At the hybrid DFT (HSE06) level, a (101̄0) slab of trigonal Ni₃Cu₅In₄ in #164 (11.1 Å thick) (remark: doubtful: it includes the strain energy of another functional's geometry) shows a surface energy of 1.32 J/m².
At the DFT (r2SCAN) level, a (112̄0) slab of hexagonal BaPtZn in #187 (17.5 Å thick) shows a density of states within about 0.2 eV of the Fermi energy of 0.357 states/eV per atom.
According to hybrid DFT (HSE06), a film with its surfaces parallel to the (100) planes of Pd₄Au₅ (film thickness ~8 Å, {110}-oriented with respect to the parent cubic axes) (remark: doubtful) has a work function Φ of 5.04 eV.
According to DFT (r2SCAN), tetragonal Yb₃GdCu₈ in #115 (remark: 4f moments left out) has a magnetic moment of 0.63 μB per atom.
According to TM, monoclinic Mo₃WPt₈ in #12 (remark: doubtful: it includes the strain energy of another functional's geometry) has a formation energy of -0.36 eV atom⁻¹.
According to r2SCAN+SOC, tetragonal WMoPt₄ in #123 (remark: doubtful: it includes the strain energy of another functional's geometry) has a formation energy of -0.30 eV atom⁻¹.
At the PET-MAD-S 1.6 (machine-learned potential) level, rhombohedral AcGaF₆ in #166 shows a G_H of 52.14 GPa, a VRH Young's modulus of 134.4 GPa, an elastic modulus C11 of 178.4 GPa, an elastic modulus C12 of 70.83 GPa, an elastic modulus C13 of 56.77 GPa and an elastic modulus C33 of 230.7 GPa.
According to r2SCAN+D3(BJ), orthorhombic BiSbS₂I₂ in #31 has a formation energy of -0.59 eV atom⁻¹.
According to DFT-LDA, a (112̄0) slab of hexagonal LiSrP in #187 (10.6 Å thick) has a computed minimum direct band gap of 0.406 eV.
According to PET-OMAD-S (machine-learned potential), orthorhombic Pd₅Zn₂Si in #55 has an average volume per atom of 13.8 Å3/atom.
According to PBEsol+D3(BJ), a (100) slab of orthorhombic Mg₂Cd₃STe₄ in #44 (6.7 Å thick) (remark: doubtful: it includes the strain energy of another functional's geometry) has a surface energy of 0.58 J/m².
At the PET-OMat-S (machine-learned potential) level, a (110) slab of tetragonal TiWCr₂N₂ in #99 (4.1 Å thick) shows a surface energy of 1.64 J/m².